Computed values

Co(iPr-dad) adsorbed on Co/Si-terminated CoSi(100) precovered with 15.4 Si per nm², 1.56 nm² cell, iPr-dad: 1,4-diisopropyl-1,4-diazabutadiene by rev-vdW-DF2 (remark: the surface itself rearranges; the layer rearranges into a higher form than its reference, and a lower one may exist; the layer is metastable) -> total net Bader charge summed over the adsorbate atoms -1.95 e, adsorbate-induced work function change -0.65 eV, top harmonic vibrational frequency of the adsorbed species 3020 1/cm
Nb/W(110), single adatom at a close-packed step by DFT-PBEsol -> energy at the lower step edge relative to the terrace -0.773 eV